[r²SCAN] wurtzite gallium(III) nitride, Al–B complex (Al_{Ga}–B_{Ga}), charge +1, Cs symmetry, local vibrational mode: the 9th highest of 10 found about its light atoms, in a phonon gap (remark: further local modes may be missing): proportion of the vibrational mode's kinetic energy localised on the aluminum of the defect = 0.47, fractional contribution of a nearby gallium atom to the kinetic energy of the mode (greater of 2 such contributions) = 0.08, fraction of the mode's kinetic energy on an N atom 1.88 Å from the defect's Al (larger fraction of 2 such atoms) = 0.08, KE(N)/KE(mode) for N at 1.88 Å from defect Al (lower ratio of 2 such atoms) = 0.07, fraction of the mode's kinetic energy on a nearby Ga atom (smaller contribution of 2 such atoms) = 0.07, polar angle θ of the displacement relative to c (defect Al) = 89 °
[r²SCAN] non-crystalline In–Ga–Zn oxide with [In]:[Ga]:[Zn] = 3:2:1, O atom (bonded to 1 In, 1 Ga and 1 Zn; 2.62 Å from the defect) at interstitial H (charge -1; as H on metal; nearest metals In at 1.8 Å, Ga at 2.5 Å, Zn at 2.7 Å, In at 3.0 Å and Ga at 3.1 Å) (remark: such values missed their lab check; a learned potential made the glass; usually not the lowest form at this charge): ¹⁷O NMR quadrupolar coupling parameter C_Q = 5.20 MHz, EFG tensor asymmetry = 0.62